Computed values

| Compound | Symmetry | System | Functional | Remark | Result |
|---|---|---|---|---|---|
| orthorhombic Ge$_{5}$Si | Imm2 | - | PET-MAD-S 1.6 (machine-learned potential) | - | atomic volume 22.4 A^3/atom |
| rutile MgF$_{2}$ | - | (110) face, 16.4 Å film | DFT (LDA) | doubtful: it includes the strain energy of another functional's geometry | surface energy σ 0.90 J m-2 |
| zincblende TaC | - | (110) face, 10.2 Å film | DFT-PBEsol | - | average nearest-neighbor distance 2.038 Å; geometric slab thickness excluding atomic radii 8.594 Å; minimum atomic pair distance r$_{min}$ 2.006 Å |
| hexagonal TiNbAlC | P$\bar{6}$m2 | neutral He at an interstitial site, 32-atom cell | DFT-PBEsol | - | mean density of states in a window of roughly ±0.4 eV centred on E$_{F}$ 0.354 states/eV per atom |
| tetragonal Sr$_{2}$HfTiO$_{6}$ | P4mm | - | SevenNet-l3i5 (machine-learned potential) | - | ΔE$_{f}$ -3.25 eV/atom |
| hexagonal HfSiC$_{2}$ | P6$_{3}$mc | under +0.8% of biaxial strain in the (0001) plane (on the ordered crystal's own axes) | DFT-HSE06 | - | computed largest energy gap near the Fermi level 1.837 eV; computed occupied-unoccupied gap 1.837 eV |
| orthorhombic TaTiSi$_{2}$ | Cmmm | neutral vacancy on the Ti sublattice, 32-atom cell | DFT-PBE | - | mean radial displacement of the defect's first coordination shell (positive outward) -0.091 Å; max. displacement of host atoms 0.119 Å |
| trigonal WMoSe$_{2}$S$_{2}$ | P3m1 | neutral vacancy on the W sublattice (next to 6 S), 36-atom cell | r²SCAN+rVV10 | - | mean radial displacement of the defect's first coordination shell (positive outward) 0.039 Å; max. displacement of host atoms 0.327 Å |